Calculated properties

| crystal | system | functional | remark | result |
|---|---|---|---|---|
| nitrogen incorporated in place of oxygen in an amorphous oxide of In, Ga and Zn in the atomic ratio 2:2:1 | at an O site originally bonded to Zn at 1.91 Å, In at 2.14 Å, In at 2.18 Å, In at 2.25 Å, Fermi level at the conduction band minimum, against ½N2 and ½O2 | HISS | a learned potential made the glass; not checked against measurements, and a related check on crystals missed; one site in one model | ΔE_f (charge +1) 6.61 eV; ΔE_f (charge -1) 4.40 eV |
| bare TiN(100) | surface Ti atom (bonded to 5 N, and to Cl of the adsorbate; 0.1 Å below the adsorbate-free surface's top heavy atom; one of 4 alike) beside intact adsorbed HfCl4, coverage 0.86 per nm² | PBEsol ΔSCF on r2SCAN+rVV10 geometries | its lab check passed, but had no case like this | ΔBE(Ti 2p3/2) vs. the substrate peak 0.03 eV |
| amorphous indium gallium zinc oxide with an atomic ratio of In:Ga:Zn = 1:4:1 | In atom (with a share of the trapped electrons; neighbours O at 2.10, 2.13 and 2.59 Å; nearest metal In at 2.88 Å; 2.77 Å from the defect) at interstitial H (charge -1; as a hydroxyl; nearest metals Ga at 2.6 Å, In at 2.7 Å, In at 2.8 Å, In at 2.9 Å and Zn at 2.9 Å) | DFT (r2SCAN) | not checked against measurements; a learned potential made the glass; metals trap two of the electrons, and in HSE06 such forms are almost never as stable as charge +1; includes a lasting rearrangement of the glass; without the cell's charged background, about 0.2 eV higher per unit of positive charge; with the core hole its sign may differ | In 1s binding energy shift in the initial-state approximation, relative to the In mean in the pristine film 0.23 eV; In 1s binding energy shift without final-state effects, relative to the same atom in the absence of the defect 0.65 eV |
| La in place of Hf at the 180° domain wall on (010) in polar orthorhombic (Pca21) Hf0.5Zr0.5O2 | with the tetragonal pattern kept and the polar layers in register, cations ordered in planes that alternate along c, at -2% biaxial strain across the polar axis, charge -1, defect at (0, 0, 0) of the non-polar parent's cell, one defect per 53 Å² of wall | HSE06 on r2SCAN+rVV10 geometries | not checked against measurements; the periodic cell distorts the wall's potential step; a lower state, in which the wall leaves or distant rows reverse, isn't counted; uncorrected for its images' field, which can attract the wall | E_b to the domain wall (positive if attractive) 0.423 eV |
| adsorbate-free Si(100) with buckled Si-Si dimers in a p(2×2) arrangement | F atom (bonded to Si of the surface; one of 2 alike) of reacted XeF2 (split into Xe (with no bond to the surface) and 2 × F (on Si)), coverage 0.85 per nm² | r2SCAN on r2SCAN+rVV10 geometries | other products may be lower | ground-state Bader charge of F -0.86 e; F Bader charge (core-hole state, incl. hole charge) -0.06 e; adsorbate Bader electron gain in the core-hole state (overstates charge transfer) 0.17; initial-state F 1s CLS range over like atoms (max − min) 0.23 eV |
| an isolated pair of neutral F and W atoms | lowest electronic state found, head-on collision, by centre-of-mass energy | scalar-relativistic Hartree-Fock | not checked against measurements | distance of closest approach at 300 eV 0.696 angstrom; distance of closest approach at 1000 eV 0.4952 angstrom; distance of closest approach at 3000 eV 0.3382 angstrom |
| initially bare GaAs(110), after adsorbing 3.0 Cl per nm² | 1.35 nm² cell | r2SCAN+rVV10 | a rebuilt layer, which a real surface needn't reach; this method missed its lab check on level shifts | valence band maximum of the slab relative to vacuum -5.84 eV; LUMO level of the slab relative to vacuum -4.63 eV |
| Al(CH3)2F* → Al(CH3)2* + F* on Mo(321) | - | rev-vdW-DF2 | this method missed its lab check | activation barrier relative to the adsorbed reactant 0.17 eV; transition-state energy referenced to the vapour-phase reactant -2.22 eV |